DFT results

- Rb4GaI5 (100) (space group I4), 16.9 Å film: SG4 calculated energy band gap 3.2 eV
- ordered PbS0.25Se0.5Te0.25 (110) (space group P4/mmm), 12.3 Å film: HISS+SOC calculated energy band gap 1.0 eV
- HfZr5In4 (space group P4/mmm), (110) surface, 8.8 Å film: HSE06 hybrid DFT calculated energy band gap 0.0 eV
- VPd, slab cut parallel to the (001) plane, about 12 Å thick, with Ni for the outermost Pd: HSE06 hybrid DFT calculated energy band gap 0.0 eV